{"formula": "trigonal CrMoP2", "sg": "P-3m1", "case": "superlattice period 1 + 1", "xc": "HSE06 hybrid DFT", "electronic DOS in a window of about ±0.4 eV centered on the Fermi energy [states/eV per atom]": 0.322, "Hill shear modulus [GPa]": 170.8, "VRH-averaged elastic modulus E [GPa]": 410.2, "largest normal-mode wavenumber at the simulation cell's Brillouin-zone center [1/cm]": 467.1, "Poisson's ratio (Voigt–Reuss–Hill average)": 0.201, "longitudinal acoustic velocity (polycrystalline average) [km/s]": 8.251}
{"formula": "monoclinic Na2TiCrSe4", "sg": "P2/m", "xc": "DFT (PBEsol)", "net spin moment [μ_B/atom]": 0.50}
{"formula": "tetragonal ScInN2", "sg": "P-4m2", "case": "superlattice period 1 + 1", "xc": "SevenNet-0 (machine-learned potential)", "K_0 [GPa]": 129}
{"formula": "trigonal Sr2MnZnO2S2", "sg": "P3m1", "xc": "HSE06 hybrid DFT", "largest local spin magnetic moment μ_spin [μB]": 4.448, "median photon energy hν for optical transitions [eV]": 8.245}
{"formula": "tetragonal Ca2PtRhSi2", "sg": "P-4m2", "case": "superlattice period 1 + 1", "xc": "rVV10", "remark": "doubtful: it includes the strain energy of another functional's geometry", "enthalpy of formation [eV atom⁻¹]": -0.74}
{"formula": "Hf3Ti3Au2", "sg": "Pmmm", "case": "1 + 1 superlattice", "xc": "r2SCAN meta-GGA", "density ρ [g cm⁻³]": 11.80, "average nearest-neighbour interatomic distance [Å]": 2.923, "a [Å]": 4.313, "b [Å]": 4.360, "c [Å]": 8.032, "average bond length from Hf to its 12 closest atoms [Å]": 3.003}
{"formula": "tetragonal RbTlK2Cd2O4", "sg": "P4mm", "case": "superlattice period 2 + 2", "xc": "DFT (PBEsol)", "calculated E_gap [eV]": 0.28}
{"formula": "tetragonal FeNi2W", "sg": "P4/mmm", "xc": "HSE06 hybrid DFT", "enthalpy of formation [eV atom⁻¹]": 0.51}